Crystal  Symmetry  Case  Theory  E_form [eV]
Si3CGe2  #119  neutral C on the Si site (next to 4 Ge), vs. pure elements, 30 atoms/cell  PET-MAD-S 1.6 (machine-learned potential)  1.27